Formula & Space group & System & Functional & Result \\
\hline
AuCo$_{3}$ & Pm$\bar{3}$m, #221 & - & LAK & density of states N(E) averaged over approximately E$_{F}$ ± 0.4 eV 0.600 states/eV per atom; spin polarization near E$_{F}$ -61.26 %; maximum local spin moment 2.029 μ_B \\
ordered Sc$_{0.5}$Ga$_{0.5}$N(11$\bar{2}$0) & P3m1, #156 & 8.4 Å thick & HSE06 & electron affinity χ 2.1 eV \\
ordered Ga$_{0.5}$Al$_{0.5}$P & R3m, #160 & neutral Al vacancy defect, 28-site supercell, all Δμ = 0 relative to the elemental phases & PBEsol & ΔE$_{f}$ 3.0 eV \\
ordered Ga$_{0.5}$Al$_{0.5}$Sb & P3m1, #156 & neutral Sb-on-Ga antisite defect (site 3 of 3), supercell of 36 atoms & PBE & calculated electronic gap between occupied and empty levels 0.000 eV \\
Mo$_{2}$SeTe$_{7}$W$_{2}$ & Pm, #6 & - & optB88-vdW & density of states N(E) averaged over approximately E$_{F}$ ± 0.4 eV 0.294 states/eV per atom \\
NiPt & R$\bar{3}$m, #166 & - & PBEsol & volume 13 A^3/atom \\
CoNiSi4 & C2/m & - & PBEsol & unit-cell parameter a 12.50 Å; b-axis lattice constant 3.768 Å; c 6.540 Å; density ρ 5.035 g/cm3; mean nearest-neighbour distance 2.293 Å; interaxial angle β in the conventional cell 100.0 deg \\
ordered Sn$_{0.5}$Ge$_{0.5}$Sb & P$\bar{3}$m1, #164 & - & r2SCAN & calculated bandgap energy 0.0 eV \\
La4Sb3 & I-43d & neutral Sb vacancy, 28-atom cell, La-rich & PBEsol & ΔE$_{f}$ 1.1 eV \\
ordered Zr$_{0.5}$Ti$_{0.5}$Si(010) & Pmc2$_{1}$, #26 & 5.1 Å thick & PBEsol & surface energy σ 2.5 J/m2 \\
Nb$_{2}$S$_{5}$ & Pmmn, #59 & two-dimensional structure, 2-layer & r2SCAN+rVV10 & electron affinity χ 5.9 eV \\
Ba2Sr2Zr2SnPbO12 & P-4m2 & - & PBEsol & density ρ 6.616 g/cm3; mean nearest-neighbour distance 2.232 Å; unit-cell parameter a 5.875 Å; c 8.365 Å; average distance from Sn to its 6 nearest neighbors 2.058 Å; average distance from Pb to its 6 nearest neighbors 2.124 Å \\